Computed values

rhombohedral CsTlPtCl3Br3 (R3m, no. 160); r²SCAN; cell volume per atom 30.9 A^3/atom
Mn2OSe (R-3m); PBEsol; cell volume per atom 13.2 A^3/atom
monoclinic Si5GeN8 (Pm, no. 6); SevenNet-l3i5+D3(BJ) (machine-learned potential); cell volume per atom 10.7 A^3/atom
monoclinic TaW6Mo (P2/m, no. 10), -1% biaxial strain in the (001) plane; PBE; cell volume per atom 16.0 A^3/atom